Calculated properties

Within DFT (PBEsol), antisite mixing between the sublattices of Pt2Al3 (P-3m1) (long-range atomic order 0.75, ordered limit 1, random limit 0) is found to have a d_min(Pt–Pt) of 2.62 angstrom, a minimum interatomic distance r_min for Pt-Al pairs of 2.35 angstrom and a d_min(Al–Al) of 2.56 angstrom.
Within DFT (PBEsol), randomly distributed Pt vacancies in PtSi (Pnma) (defect-to-lattice-site ratio 6.0:100, corresponding to 12% of the platinum positions) (remark: the perfect host distorts too) is found to have a d_min(Pt–Pt) of 2.78 angstrom, a minimum interatomic distance r_min for Pt-Si pairs of 2.32 angstrom and a d_min(Si–Si) of 2.38 angstrom.